Simulation summary

entrance-channel complex of the gas-phase MoO₂Br₂ + CH₃CH₂OH → MoO₂(CH₃CH₂O)Br + HBr protolysis, singlet
functional: ωB97X-D3(BJ)
Mo–Br separation for the bond that undergoes scission in the reaction: 2.45 Å
molybdenum-bromine bond order from Mayer analysis for the bond that the reaction breaks: 0.92
H–O separation for the bond that undergoes scission in the reaction: 0.97 Å
hydrogen-oxygen bond order from Mayer analysis for the bond that the reaction breaks: 0.94
Mo-O bond distance (bond that forms during the reaction): 2.37 Å
Mo-O Mayer bond order (bond formed by the reaction): 0.24

MoBr₄ + SiHCl₃ → Mo(SiCl₃)Br₃ + HBr (silylation, gas phase)
functional: ωB97X-D3(BJ)
Mo–Br bond distance (reacting bond, first reactant): 2.36 Å
Mayer bond order of the first reactant's reacting molybdenum–bromine bond: 1.17
net charge on the Mo atom in reactant 1 by Hirshfeld partitioning: 0.49 e
reacting H-Si bond distance in reactant 2: 1.47 Å
Mayer bond index for the H-Si bond that reacts in the second reactant: 0.94